DFT results

With GGA-PBEsol, we obtain for melilite-type V2CoK2O7 a largest atomic spin magnetic moment of 2.356 Bohr magnetons.
With vdW-DF3-opt2, we obtain for the (110) surface of Zr2TiNi [P4mm] (8.7 Å film) a computed band gap Eg of 0.00 eV.
With HSE, we obtain for an As_Se center in W2SeTe3 [P-3m1] (1-in-8 replacement) a computed HOMO-LUMO gap of 0.000 eV.
Calculations on a neutral Cu_i center in In2CuAgAu2 [P-4m2] (24-atom host supercell) with r²SCAN yield a largest host-atom relaxation distance of 0.169 Å.
With HSE, we obtain for a S_P center in skutterudite rhodium triphosphide (1-in-24 replacement) a D(E) averaged from about 0.4 eV below to about 0.4 eV above EF of 0.225 states/eV per atom.
With r²SCAN, we obtain for the (010) surface of Ca2Ni2Ge [C2/c] (11.0 Å film) a surface energy γ of 1.09 J m-2.
Calculations on Al2NiPtCo4 [C2/m] with GGA-PBEsol yield a D(E) averaged from about 0.4 eV below to about 0.4 eV above EF of 1.110 states/eV per atom, a spin polarization ratio near the Fermi energy of -52.97 % and a largest atomic spin magnetic moment of 1.353 Bohr magnetons.
With r²SCAN, we obtain for the (010) surface of Hf3P [Cmcm] (5.1 Å film) a D(E) averaged from about 0.2 eV below to about 0.2 eV above EF of 1.097 states/eV per atom.
With MS-PBEl, we obtain for an O_N center (site 4 of 4) in Al3GaN4 [Cc] (1-in-16 replacement) (remark: doubtful: it includes the strain energy of another functional's geometry) a substitutional energy of -0.55 eV.
Calculations on an O_N center in Zn2AcPN4 [I-42m] (1-in-16 replacement) with r²SCAN+D3(BJ)-ATM yield a substitutional energy of -1.09 eV.
With MVS, we obtain for the (001) dicalcium silicate surface [C2/c] (film thickness 11.9 Å) an EA of 1.79 eV.
With GGA-PBEsol, we obtain for the (10-10) LaLi3As2 surface [P-3m1] (film thickness 14.9 Å) a surface energy γ of 1.18 J m-2.
With HSE, we obtain for the (100) surface of Ca4BiTe2I [I4/mmm] (9.5 Å film) an EA of 2.40 eV.
Calculations on a film with its surfaces parallel to the (001) planes of NdTeCl (around 8 angstroms thick, outermost tellurium swapped out for sulfur) with MS0 yield a WF of 5.42 eV.
Calculations on a substitutional vanadium impurity at the indium site in chalcopyrite silver indium sulfide (1-in-10 replacement) with r²SCAN yield a unit-cell edge length a of 5.873 Å, a c-axis length of 11.28 Å, a mean distance between the dopant and its 4 nearest neighbours of 2.314 Å and a relative variation of the volume per atom of -1.287 %.
Calculations on Ni2Mn3 [P4/mmm] with r²SCAN yield a V/N of 12.9 Å3/atom.
With HSE06+D3, we obtain for a freestanding sheet of CaFAt [P4/nmm] (3L) a computed smallest direct gap of 4.234 eV.
Calculations on a neutral V_Ti center (site 1 of 2) in Ti3ZrO8 [P-4m2] (48-atom host supercell) with r²SCAN yield a computed largest Eg near the Fermi energy of 1.322 eV and a computed HOMO-LUMO gap of 0.041 eV.
Calculations on orthorhombic LaYO3 [Pnma] with HSE yield a computed band gap Eg of 6.34 eV.
Calculations on VNb3Sr5O15 [P3m1] with GGA-PBEsol (remark: doubtful) yield a conduction-band effective mass of 2.61 m0.
Calculations on W5V2 [C2/m] with MACE-MPA-0 (machine-learned potential) (remark: without LO-TO splitting) yield a highest optical phonon frequency at Γ of 279 cm⁻¹.
With r²SCAN+D3(BJ)-ATM, we obtain for a neutral V_In center (site 2 of 8) in In8As3Sb5 [R3m] (48-atom supercell, referenced to the pure elements) (remark: doubtful: it includes the strain energy of another functional's geometry) a formation energy of 2.70 eV.
With GGA-PBEsol, we obtain for a Se_Te center (4-fold site) in Hf3PTe3 [P21/m] (1-in-12 replacement) a substitutional energy of -0.69 eV.
With r²SCAN+SOC, we obtain for the (100) InAu2Lu2 surface [P4/mbm] (film thickness 3.9 Å) (remark: doubtful) a D(E) averaged from about 0.2 eV below to about 0.2 eV above EF of 0.677 states/eV per atom.
Calculations on a neutral Hg_i center in Hg4S3Se [P3m1] (48-atom supercell, referenced to the pure elements) with r²SCAN (remark: doubtful: it includes the strain energy of another functional's geometry) yield a formation energy of 1.75 eV.
With LDA, we obtain for the (010) SnSi3 surface [Imm2] (hydrogen-terminated film, 19.8 Å thick) a computed band gap Eg of 0.20 eV.
With r²SCAN, we obtain for a neutral Rh vacancy in TiRh2Al8 [Immm] (33-atom cell) a mean radial displacement of the defect's first coordination shell (positive outward) of 0.007 Å and a largest host-atom relaxation distance of 0.119 Å.
With LAK, we obtain for the (110) surface of BaAu2Si [I41/amd] (9.4 Å film) (remark: doubtful: it includes the strain energy of another functional's geometry) a surface energy γ of 0.35 J m-2.
Calculations on the (0001) Mo2V3Nb2 surface [R-3m] (film thickness 12.5 Å) with SevenNet-0 (machine-learned potential) yield a surface energy γ of 3.00 J m-2.
With PBEsol+DMFT, we obtain for a film with its surfaces parallel to the (10-10) planes of PdRhAs (around 11 Å in thickness, indices relative to the ordered structure's axes, outermost Pd exchanged for Ni) a computed band gap Eg of 0.00 eV.
Calculations on InWO4 [Pmmm] with PET-OMAD-S (machine-learned potential) yield a V/N of 12.2 Å3/atom.
With HSE, we obtain for the (110) Zn2Sr3Ba surface [C2/m] (film thickness 8.6 Å) (remark: doubtful: it includes the strain energy of another functional's geometry) a surface energy γ of 0.48 J m-2.